Compound & Symmetry & Functional & Bulk modulus B [GPa] \\
\hline
S3 Se3 Th1 U2 & P-62m, no. 189 & DFT (r2SCAN) & 98 \\
O4 Te2 Zr3 & P4/nmm, no. 129 & r2SCAN+rVV10 & 72 \\
Ce1 Co2 Si2 & I4/mmm, no. 139 & DFT-PBE & 140 \\
Mg1 Mn1 S2 & R-3m, no. 166 & DFT (r2SCAN) & 81 \\
GdOs3B & P63/mmc & DFT (r2SCAN) & 229 \\
NaAgMoO4 & Imma & DFT (r2SCAN) & 68 \\
Au2 O3 & Fdd2, no. 43 & r2SCAN+rVV10 & 113 \\
Cs2K2AuSb & P-6m2 & r2SCAN+rVV10 & 15 \\